a free-standing (112) film of 8 cation layers cut from tetragonal (P42/nmc) ZrO2, indexed on a 3.6 × 3.6 × 5.2 Å cell, 2×1 cell, bare
functional: r2SCAN on r2SCAN+rVV10 geometries
remark: not checked against measurements; it may have no barrier to the lower form; only metastable
surface energy per unit area (mean of both faces): 1.66 J/m2
energy with respect to the bulk monoclinic (P21/c) phase: 557.7 meV per cation
abs. face-to-face vacuum-level offset: 0.00 eV

free-standing Hf$_{0.5}$Zr$_{0.5}$O$_2$ slab (parent phase: polar orthorhombic Pca21, orientation: (101), cation layers: 6), polar direction c, Hf/Zr/Hf/Zr plane sequence, 1×2 slab cell, O²⁻ addition (positive face) and removal (negative face), 1 of each per 74 Å² cell
functional: PBEsol on r2SCAN+rVV10 geometries
remark: not checked against measurements
surface energy per unit area (mean of both faces): 1.68 J/m2
energy with respect to the bulk monoclinic (P21/c) phase: 698.9 meV per cation
parent bulk phase energy with the monoclinic (P21/c) bulk set to zero: 55.2 meV per cation
(E − E$_{bare}$)/N for N charge pairs placed on the film's surfaces: -1.060 eV
vacuum level (VL) offset of the +P face with respect to the −P face: 0.53 eV